When La2Si2O7 (001) with a GeS (100) overlayer is calculated with r2SCAN+rVV10 with HSE06 band edges, the valence band discontinuity ΔE_v (positive if higher in the film) is 2.75 eV and the conduction band discontinuity ΔE_c (positive if higher in the film) is -2.51 eV.
When a SrSi contact to Si (001), with Bi segregated at the interface is calculated with r2SCAN with HSE06 band edges (remark: this method failed its lab check), the E_c − E_F at the interface is 0.42 eV and the E_F − E_v at the interface is 0.69 eV.
When Pm-3m VIr3(111) on P-6m2 MoP(0001) is calculated with r2SCAN+rVV10, the work of separation (WoS) is 5.68 J m⁻², the minimum atom–atom distance between film and substrate is 2.50 Å and the CPD is 1.10 eV.
We ran r2SCAN+rVV10 with HSE06 band edges on a Pb (001) coating on SiO2 (0001) (quartz structure) and found that its E_c − E_F at the interface is 1.83 eV.
When 1L PdS2 on an In (101) electrode is calculated with r2SCAN+rVV10, the unrelaxed separation energy per unit area is 0.501 J m⁻², the vertical distance between the monolayer and the surface is 2.792 Å, the contact work function is 3.945 eV and the vacuum level shift on adding the 2D layer is 0.475 eV.
When Ccce AuSn4(001) on I41/amd TbPO4(110) is calculated with r2SCAN+rVV10, the minimum atom–atom distance between film and substrate is 2.41 Å and the interfacial dipole shift is 0.33 eV.
When TiSi (001)/Ag2F (01-11) is calculated with r2SCAN+rVV10, the work of separation (WoS) is 2.37 J m⁻², the minimum atom–atom distance between film and substrate is 1.93 Å and the CPD is -0.79 eV.
When amorphous Ge0.9Tb0.1O1.95 on GaN is calculated with dielectric-dependent PBE0 (remark: a learned potential made the glass; 4f levels left out), the calculated E_g of the dielectric is 6.472 eV.